Calculated properties

Q: What does HSE06 on r2SCAN+rVV10 geometries give for Pb-doped monoclinic Hf0.5Zr0.5O2 (P21/c) with Pb on 3.12% of cation sites and charge-compensating vacancies on 1.56% of O sites (stress-free, one quasi-random Zr16Hf15PbO63 cell) (remark: not checked against measurements)?
A: The highest occupied electronic level measured from that of the polar Pca2_1 structure, with energies lined up at the anions is 0.11 eV and the ΔEC relative to the polar Pca21 phase (aligned at the anions) is -0.06 eV.

Task: estimate the HSE06 on r2SCAN+rVV10 geometries result for antipolar orthorhombic Pbca ZrO2 with cation fractions of 6.25% gadolinium and 6.25% niobium (stress-free, one quasi-random Zr28Gd2Nb2O64 cell) (remark: not checked against measurements; 4f levels left out).
Answer: highest occupied electronic level measured from that of the polar Pca2_1 structure, with energies lined up at the anions -0.12 eV and ΔEC relative to the polar Pca21 phase (aligned at the anions) -0.10 eV

Q: What does HSE06 on r2SCAN+rVV10 geometries give for tetragonal (P42/nmc) HfO2:In with In at a cation-site fraction of 6.25% and compensating V_O at an O-site fraction of 1.56% (stress-free, one quasi-random Hf30In2O63 cell) (remark: not checked against measurements; the tetragonal cell is distorted, and is tetragonal only on average)?
A: The highest occupied electronic level measured from that of the polar Pca2_1 structure, with energies lined up at the anions is -0.02 eV and the ΔEC relative to the polar Pca21 phase (aligned at the anions) is 0.08 eV.

Q: What does HSE06 on r2SCAN+rVV10 geometries give for antipolar orthorhombic (Pbca) ZrO2 with Sr on 6.25% of the cation sites and compensating vacancies on 3.12% of the O sites, with the dopants filling adjacent cation planes in turn, normal to the polar phase's b axis (stress-free, Zr30Sr2O62 cell) (remark: not checked against measurements)?
A: The highest occupied electronic level measured from that of the polar Pca2_1 structure, with energies lined up at the anions is -0.01 eV and the ΔEC relative to the polar Pca21 phase (aligned at the anions) is 0.19 eV.